With r²SCAN, we obtain for MgCo₄Sn₆ (space group I4̄2m) a DOS at the Fermi level of 0.42 per eV per atom.
With r²SCAN, we obtain for Ta6Ru5Pt (space group Immm) a DOS at the Fermi level of 0.82 per eV per atom.
With r²SCAN, we obtain for Ti₃NbIr (space group P1̄) a DOS at the Fermi level of 1.02 per eV per atom.
With r²SCAN, we obtain for BaCoZnGa₂ (space group P4/mmm) a DOS at the Fermi level of 0.30 per eV per atom.